Simulation summary

We ran r²SCAN+rVV10//rev-vdW-DF2 on the reaction Ni(Cp)* → Ni* + (Cp)* on Al-terminated NiAl(100) (remark: the same calculation in rev-vdW-DF2 missed its lab check; a much lower path may exist; the saddle is mainly another motion than the bond's breaking) and found that its activation energy from the adsorbed reactant is 1.28 eV. We ran optB88-vdW//rev-vdW-DF2 on AlH(CH3)* → Al(CH3)* + H*, Al/Cu-terminated θ-CuAl2(101) (remark: the same calculation in rev-vdW-DF2 missed its lab check) and found that its activation energy from the adsorbed reactant is 0.38 eV. We ran optB88-vdW//rev-vdW-DF2 on the reaction Rh(acac)(cod)* → Rh(cyclo[CH2CH2CHCHCH2CHCHCH])(acac)* + H* on Rh(211) precovered with 7.9 O per nm² (1.78 nm² cell, acac: acetylacetonate, cod: 1,5-cyclooctadiene) (remark: the same calculation in rev-vdW-DF2 missed its lab check on clean surfaces' barriers; the surface itself rearranges; the barrier may be too high, as the path starts above the reactants' lowest state) and found that its activation energy from the adsorbed reactant is 1.17 eV. When SiH3N(CH3)2* → N(CH3)2* + SiH3* on Si-terminated NiSi2(111) with 5.2 CH2CHCH2 nm⁻² preadsorbed (1.15 nm² cell) is calculated with rev-vdW-DF2 (remark: this method missed its lab check on clean surfaces' barriers; the surface itself rearranges; the layer has a lower arrangement that the search missed; the barrier may be too high, as the path starts above the reactants' lowest state; the search may have missed a lower arrangement of the layer; the path may rise further; only an estimate, as no saddle converged), the activation energy from the adsorbed reactant is 2.48 eV. We ran optB88-vdW//rev-vdW-DF2 on the reaction AlH3(N(CH3)3)* → AlH2(N(CH3)3)* + H* on Al-terminated Al3Ti(110) precovered with 3.6 N(CH3)2 per nm² (1.4 nm² cell) (remark: the same calculation in rev-vdW-DF2 missed its lab check on clean surfaces' barriers; an adsorbed state may be short-lived; it may split as it lands; the layer rearranges into a higher form than its reference, and a lower one may exist) and found that its activation energy from the adsorbed reactant is 0.56 eV. When Al(C2H5)3Cl* dissociating to Al(C2H5)3* + Cl* on Al/Cu-terminated η2-CuAl(001) (b < c < a) is calculated with r²SCAN+rVV10//rev-vdW-DF2 (remark: the same calculation in rev-vdW-DF2 missed its lab check; only an estimate, as no saddle converged), the activation energy from the adsorbed reactant is 0.87 eV. When Cl loss from SiCl4* to form SiCl3* and Cl* on the Si-terminated (111) facet of C54-type TiSi2 already bearing 13.2 F adatoms per nm² (1.36 nm² cell) is calculated with rev-vdW-DF2 (remark: this method missed its lab check on clean surfaces' barriers; the surface itself rearranges; the layer rearranges into a lower form than its reference; the layer has a lower arrangement that the search missed; the barrier may be too high, as the path starts above the reactants' lowest state; counts from the reactant's rearranged layer; the top may be too high, as its layer is in a higher form than the reactant's; the search may have missed a lower arrangement of the layer; may include a further rebuilding of the surface; the layer is metastable), the activation energy from the adsorbed reactant is 2.81 eV. We ran rev-vdW-DF2 on CH3CH2CH3(a) → CH3CH2CH2(a) + H(a) on CoSi2(110)-Co/Si (remark: this method missed its lab check) and found that its activation energy from the adsorbed reactant is 0.99 eV and its ETS − E(gas-phase reactant) is 0.61 eV. We ran rev-vdW-DF2 on dissociation of adsorbed Si2H6 into 2 SiH3* on Si-terminated Mo3Si(110) precovered with 3.7 PF3 nm⁻² (1.35 nm² cell) (remark: this method missed its lab check on clean surfaces' barriers; the layer rearranges into a higher form than its reference, and a lower one may exist; the saddle is mainly another motion than the bond's breaking) and found that its activation energy from the adsorbed reactant is 0.15 eV, its reverse activation energy relative to the separately adsorbed products is 0.71 eV and its ETS − E(gas-phase reactant) is -0.79 eV. We ran r²SCAN+rVV10//rev-vdW-DF2 on the reaction Ir(CH2CHCHCH2)(Cp)* → Ir(cyclo[CCHCHCHCH])(CH2CHCHCH2)* + H* on Ir(211) precovered with 7.7 O per nm² (1.82 nm² cell) (remark: the same calculation in rev-vdW-DF2 missed its lab check on clean surfaces' barriers) and found that its activation energy from the adsorbed reactant is 1.20 eV, its ETS − E(gas-phase reactant) is -1.84 eV and its transition-state energy relative to that on the clean surface, both referenced to the gas phase is 2.97 eV. When CH3OH* dissociation into CH3* and OH* on Cl-precovered Mo(110) (8.9 Cl/nm²) (1.12 nm² cell) is calculated with r²SCAN+rVV10//rev-vdW-DF2 (remark: the same calculation in rev-vdW-DF2 missed its lab check on clean surfaces' barriers; the layer rearranges into a higher form than its reference, and a lower one may exist), the activation energy from the adsorbed reactant is 1.49 eV, the reverse activation energy relative to the separately adsorbed products is 2.11 eV and the ETS − E(gas-phase reactant) is 1.25 eV. We ran rev-vdW-DF2 on the reaction HCHO* → CH2* + O* on Ru(0001) precovered with 1.3 DMBD per nm² (1.59 nm² cell, dmbd: 2,3-dimethylbutadiene) (remark: this method missed its lab check on clean surfaces' barriers) and found that its activation energy from the adsorbed reactant is 0.91 eV and its reverse activation energy relative to the separately adsorbed products is 2.02 eV.